Computed values

TaSn<sub>3</sub>S<sub>2</sub>Se<sub>6</sub> in P3m1, No. 156 / r²SCAN / mean density of states in a window of roughly ±0.4 eV centred on E<sub>F</sub>: 0.200 states/eV per atom
MgCdZn<sub>3</sub>Te<sub>5</sub> in Imm2, No. 44, (100) surface, 8.8 Å film / HSE06 / theoretical smallest direct gap: 2.572 eV
ScAgAs<sub>2</sub> in P4/nmm, No. 129 / r2SCAN+SOC (remark: doubtful: it includes the strain energy of another functional's geometry) / formation energy from the elements: -0.70 eV atom⁻¹
Cs<sub>2</sub>Rb<sub>2</sub>OAt<sub>2</sub> in I4/mmm, No. 139, (100) surface, 11.3 Å film / r2SCAN+D4 / CBM depth below vacuum: 1.53 eV
MgPd<sub>4</sub>In<sub>3</sub> in I4/mmm, No. 139, Pd<sub>Mg</sub> (q = 0) defect, 32-atom cell, from the pure elements / HSE06 (remark: doubtful: it includes the strain energy of another functional's geometry) / ΔE<sub>f</sub>: 0.85 eV
TaW<sub>2</sub>Mo in P4/mmm, No. 123, Sc<sub>Ta</sub> defect, 1 in 8 / optB88-vdW / mean density of states in a window of roughly ±0.4 eV centred on E<sub>F</sub>: 0.484 states/eV per atom
Fr<sub>3</sub>FeF<sub>6</sub> in Fm-3m, No. 225, (110) surface, 13.5 Å film / r²SCAN / E<sub>vac</sub> − E<sub>VBM</sub>: 5.50 eV
Sn<sub>3</sub>GeS<sub>3</sub>Se<sub>5</sub> in Pm, No. 6 / DD-RSH-CAM / theoretical widest gap in the density of states around E<sub>F</sub>: 1.183 eV / theoretical highest occupied to lowest unoccupied eigenvalue gap: 1.183 eV